DFT-LDA predicts that Ce-doped polar orthorhombic ZrO2 (Pca2₁) with Ce on 12.5% of cation sites (zero external stress, random alloy modelled by one Zr28Ce4O64 SQS) (remark: not checked against measurements) has a mean optical permittivity of 5.80.
r²SCAN on r²SCAN+rVV10 geometries predicts that reacted XeF2 (split into Xe (with no bond to the surface) and 2 × F (on Si)) on Si(110):H with a single H on every topmost Si atom (adsorption density 0.80 nm⁻²) (remark: other products may be lower) has a shift of the vacuum level by the adsorbate (relative to the adsorbate-free surface) of 0.31 eV.
ωB97X-D3(BJ) predicts that the addition MoO2I2(g) + NH3(g) → MoO(NH2)(OH)I2(g) has a Hirshfeld charge on the Mo in the first reactant of 0.75 e, a H-N distance (reacting bond in the second reactant) of 1.01 Å and a H-N Mayer bond order (reacting bond in the second reactant) of 1.00.
a collision-limit estimate on PBE0-D3(BJ) gives the gas-phase reaction Cu(acac)(PMe3) → Cu(acac) + PMe3 (acac: acetylacetonato) (remark: not checked against measurements) a log10 of an upper bound on the high-pressure rate constant in s⁻¹ (200 °C) of -2.0, a log10 of an upper bound on the high-pressure rate constant in s⁻¹ (300 °C) of 1.4 and a log10 of an upper bound on the high-pressure rate constant in s⁻¹ (400 °C) of 3.9.
HSE06 on r²SCAN geometries gives an O atom (neighbours Zn at 1.98 Å (which has 4 O), In at 2.04 Å (5 O), Zn at 2.10 Å (4 O), Zn at 2.11 Å (4 O); 2.33 Å from the defect) at interstitial H (charge 0; as H on metal; nearest metals Zn at 1.7 Å, Ga at 2.4 Å, Zn at 2.5 Å, Ga at 2.8 Å and In at 3.0 Å) in amorphous InGaZnO4 (cooled at 270 K/ps) (remark: a learned potential made the glass; the structure isn't a minimum in HSE06; this form is never the stable one in HSE06) an isotropic ¹⁷O hyperfine coupling of -46.2 MHz, a principal ¹⁷O hyperfine value (smallest in size) of -23.7 MHz, a principal ¹⁷O hyperfine value (middle in size) of -24.0 MHz and a principal ¹⁷O hyperfine value (largest in size) of -91.0 MHz.
r²SCAN gives the O–As complex (O_C–As_Si) in 4H-CSi (most stable configuration of each charge state) (remark: not checked against measurements) a transition level above valence band (+2/+1) of 0.24 eV, a pressure coefficient of the transition level's height above the valence band (+2/+1) of 4 meV/GPa and a pressure coefficient of the transition level's depth below the conduction band (+2/+1) of -2 meV/GPa.
HSE06 on r²SCAN geometries gives an O atom (bonded to 2 In and 1 Zn; 3.92 Å from the defect) at an O vacancy holding two H (charge +2; as one H on metal and a hydroxyl; the missing O was bonded to 1 In, 1 Ga and 2 Zn; nearest metals Ga at 1.8 Å, Zn at 2.1 Å, In at 2.5 Å, Zn at 2.9 Å and Zn at 3.5 Å) in a-InGaZnO (In:Ga:Zn = 4:2:3) (remark: such values missed their lab check; a learned potential made the glass) a quadrupole coupling C_Q of ¹⁷O of 5.65 MHz.
rev-vdW-DF2//r²SCAN+rVV10 predicts that the etch step O3(g) → O (on 3 Ru) + O2 (on 3 Ru) (O3 breaking its O-O bond) on clean Ru(0001) (A = 1.01 nm² per surface cell) (remark: not checked against measurements) has a reaction energy (from the separated reactants to the product) of -6.57 eV.
HSE06 on r²SCAN geometries predicts that diamond-structure Si (Fd-3m) in which Ga replaces 1.85% of the atoms (N_Ga = 9.2×10²⁰ cm⁻³) (periodic charge-neutral doping, pristine r2SCAN lattice constants, SOC not included) (remark: not checked against measurements) has a number of free holes per dopant of 1 and a computed band gap of the undoped host of 1.149 eV.
rev-vdW-DF2 gives SiI4 bound to the silicon-terminated (10-11) face of hexagonal-phase MoSi2 a zero-point energy change on adsorption of 0.01 eV, a net Bader charge on the adsorbate of 0.01 e, a work function change on adsorption (one adsorbate per 1.07 nm²) of -0.29 eV and a highest harmonic wavenumber of the adsorbate of 389 cm-1.
HSE06 on r²SCAN geometries gives AsGa (F-43m) (stretched equally in all directions within (111), thickness unconstrained) (remark: not checked against measurements) an ideal biaxial strength (estimated at r2SCAN's peak strain) of 13.0 GPa.
RPBE//rev-vdW-DF2 gives AlCl3 on the (111) surface of molybdenum (remark: the same calculation in rev-vdW-DF2 missed its lab check) an adsorption energy (negative if bound) of -2.86 eV and a formation energy (against Al(s), HCl(g) and H2(g)) of -5.75 eV.